According to HSE06, a defect pair of a vacancy on the oxygen sublattice and a vacancy on the zirconium sublattice in ZrHfO4 in Pc, #7 (O site, 2 Hf + 2 Zr neighbours at a mean 2.19 Å, net moment 0 μB at charge +2 and 1 μB at charge +1, metastable form at charge +1) (remark: a lower electronic state was found; one vibration describes it poorly; the host also self-traps holes; from an extrapolated curve; such barriers missed their lab check, and real ones can be far lower) has a Marcus capture barrier (hole capture at charge +1) of 0.30 eV.